compound, symmetry, method, average of the 8 shortest interatomic distances from the Ru site [Å]
NbRu4Mo, C2/m, r2SCAN, 2.715